First-principles data

1. rhombohedral W₆Ta (#148), (101̄0) surface plane, d_slab = 3.4 Å: r2SCAN N(E) within ~0.2 eV of E_F 1.050 states/eV per atom
2. monoclinic Pb₂RuScO₆ (#14), neutral antisite Pb on the Sc sublattice (PbSc), 40-atom supercell: r2SCAN (remark: not the ground state) N(E) within ~0.4 eV of E_F 0.148 states/eV per atom, spin polarisation near the Fermi level -53.87 %, total spin magnetic moment of the cell 11 Bohr magnetons, max. atomic spin moment m_s 1.842 Bohr magnetons
3. trigonal Ga₈P₃As₂Sb₃ (#156), neutral native P interstitial (Pᵢ), 48-atom supercell, elemental reference states: BLYP (remark: doubtful: it includes the strain energy of another functional's geometry) defect formation enthalpy ΔH_f 3.02 eV
4. cubic SnRuMnTi (#216), (110) surface plane, d_slab = 6.5 Å: r2SCAN (remark: doubtful) magnetic moment 0.79 μB/atom
5. Mg2HgZnSe4 (I-42m): PBEsol unit-cell parameter a 5.936 Å, c 11.71 Å, calculated density 5.077 g/cm3, average nearest-neighbor distance 2.504 Å, avg. distance from Se to its 4 NNs 2.561 Å
6. tetragonal MgSr₄Ba₅ (#123), (110) surface plane, d_slab = 9.2 Å: MACE-MPA-0 (machine-learned potential) surface energy per unit area 0.28 J/m^2
7. BeZn3S4 (P-43m): r2SCAN volume per atom 18.1 A^3/atom
8. monoclinic HgNa₂F₄ (#12), (001) surface plane, d_slab = 15.3 Å: vdW-DF3-opt2 IP 6.73 eV
9. NbMn4P2 (P42/mnm), (001) surface, 5.4 Å film: HISS E_vac − E_F 3.80 eV
10. orthorhombic Ca₅Si₂Bi (#69): r2SCAN unit-cell parameter a 11.03 Å, lattice constant b 11.03 Å, c 14.96 Å
11. YAgS2 (C2), (100) surface, 16.6 Å film: PBEsol calculated energy band gap 1.24 eV
12. monoclinic Zr₈C₃N₂ (#12), (110) surface plane, d_slab = 11.1 Å: LDA (remark: doubtful: it includes the strain energy of another functional's geometry) surface energy per unit area 2.49 J/m^2
13. tetragonal Ti₂Ge (#140): r2SCAN unit-cell parameter a 6.178 Å, c 5.076 Å, calculated density 5.772 g/cm3, average nearest-neighbor distance 2.616 Å, closest atom–atom distance 2.538 Å
14. orthorhombic AlNb₅ (#65), (010) surface plane, d_slab = 20.4 Å: rev-vdW-DF2 (remark: doubtful: it includes the strain energy of another functional's geometry) surface energy per unit area 2.66 J/m^2
15. monoclinic Al₅Cu₇Zr (#5), neutral missing Al atom (VAl) (next to 6 Al, 7 Cu and 1 Zr), 26-atom supercell: HSE03 N(E) within ~0.4 eV of E_F 0.315 states/eV per atom
16. rhombohedral AlGa₂La₄ (#166), Sn at the Ga position (SnGa), 1 in every 8 substituted: HSE06 N(E) within ~0.4 eV of E_F 0.742 states/eV per atom
17. trigonal Al₂V₃HfC₂ (#156), Ti at the vanadium position (Ti(V)) (site 3 of 3), 1 in every 12 substituted: PET-MAD-S 1.6 (machine-learned potential) energy of substitution -0.59 eV
18. Ti10CuSb5 (C2), neutral O interstitial, 32-atom cell: r2SCAN+D3(BJ)-ATM N(E) within ~0.4 eV of E_F 0.774 states/eV per atom
19. HgZn3S4 (P3m1), (11-20) surface, 3.9 Å film: LDA calculated energy band gap 2.39 eV
20. orthorhombic CsCNSe (#62), (010) surface plane, d_slab = 9.5 Å: HSE06 E_vac − E_CBM 1.14 eV
21. tetragonal InZr₂Mg (#139), (100) surface plane, d_slab = 10.9 Å: r2SCAN N(E) within ~0.2 eV of E_F 1.085 states/eV per atom
22. AlB2-type yttrium disilicide, Ge at the Si position (GeSi), 1 in every 16 substituted: PET-MAD-S 1.6 (machine-learned potential) energy of substitution 0.04 eV
23. tetragonal Pd₉WMg₂ (#123), Al at the Mg position (AlMg), 1 in every 8 substituted: GAM (remark: doubtful: it includes the strain energy of another functional's geometry) energy of substitution -0.62 eV
24. tetragonal AlTa₈ (#139), neutral missing Ta atom (VTa) (next to 2 Al and 12 Ta), 27-atom supercell: v2-sregTM N(E) within ~0.4 eV of E_F 1.030 states/eV per atom